With r2SCAN, we obtain for Magnéli phase Ti₆O₁₁ (remark: the magnetic order is undecided) a maximum local magnetic moment of 0.34 μB, a magnetization of 0.07 T, an unsigned degree of spin polarisation at E_F of 89 % and an energy by which FM order is favored over the best competing order of 0.0 meV per magnetic atom. Calculations on a rhombohedral barium tantalum oxide Ba₃Ta₂O₈(011̄5) slab (R3̄m, #166) with r2SCAN yield an E_vac − E_VBM of 6.18 eV. Calculations on a triclinic palladium boride Pd₁₃B₂(012) slab (P1̄, #2) with r2SCAN yield a γ_surf of 1.57 J/m^2. Calculations on the Hᵢ defect in tetragonal palladium selenide PdSe (P4₂/mbc, #135) with the study of a defect (r²SCAN, against HSE06's band edges) yield an energy of formation of the defect with the Fermi energy at the gap centre, in the growth limit that favours it of 0.46 eV. With r2SCAN, we obtain for a rhombohedral titanium niobium carbide Ti₂NbC₂(0001) slab (R3̄m, #166) a work function Φ of 3.88 eV. With r²SCAN+rVV10, we obtain for orthorhombic Cu₂ZnSnSe₂S₂ (Fmm2, #42) a ρ_calc of 5.24 g/cm3, a formation energy ΔE_cp relative to the most competing phases of 23 meV atom⁻¹ and an atomization energy per atom of 3.61 eV atom⁻¹. Calculations on monoclinic AuSbTe (C2/m, #12) with r²SCAN+rVV10 yield a bulk modulus B of 38 GPa. Calculations on orthorhombic CdSiAsP (I2₁2₁2₁, #24) with HSE06 yield a cell volume per atom of 22.6 Å³/atom.